Calculated properties

When a surface Zn atom (bonded to 3 O, and to Cl of the adsorbate; 1.3 Å below the adsorbate-free surface's top heavy atom; one of 2 alike) beside reacted TaCl5 (split into Cl4Ta (on O and Zn) and Cl (on Zn)) on ZnO(0001) (wurtzite, hydroxylated, 5.6 bridging OH/nm²) (surface concentration Γ = 0.92 nm⁻²) is calculated with r2SCAN ΔSCF on r2SCAN+rVV10 geometries (remark: its lab check passed, but had no case like this; the slab has an unscreened polarization field; the slab's own field lowers the top's lines by roughly 0.2 eV against the substrate's; its calibration, in a metal, may not carry over; other products may be lower), the core-level Zn 2p3/2 binding energy (from the vacuum level of the adsorbate-free surface, calibrated to one measured line) is 1024.34 eV.